Calculated properties

slab model of the orthorhombic Pca21 HfO₂ (100) surface (free-standing, 6 cation layers), polar axis c, with 2 HCl taken up on each face per 25 Å² cell by PBEsol on r2SCAN+rVV10 geometries (remark: not checked against measurements) -> surface energy (mean of both faces, relative to the crystal and free HCl at 0 K) 0.0 J/m2, energy relative to the bulk monoclinic (P21/c) phase and free HCl at 0 K 51.2 meV per cation, energy of the crystal that it was cut from relative to the bulk monoclinic (P21/c) phase 60.0 meV per cation, energy change from the bare film (per HCl taken up, negative if favorable) -1.314 eV
a free-standing (111) film of 5 cation layers cut from monoclinic (P21/c) ZrO2, with 4 × (O replaced by 2 F) on each face per 49 Å² cell by PBEsol on r2SCAN+rVV10 geometries (remark: not checked against measurements) -> surface energy (mean of both faces, relative to the crystal and free HF and H2O at 0 K) -0.7 J/m2, energy relative to the bulk monoclinic (P21/c) phase and free HF and H2O at 0 K -230.2 meV per cation, energy change from the bare film (per O replaced by 2 F, taking up HF and giving off H2O, negative if favorable) -1.565 eV, magnitude of the difference between its faces' vacuum levels 0.00 eV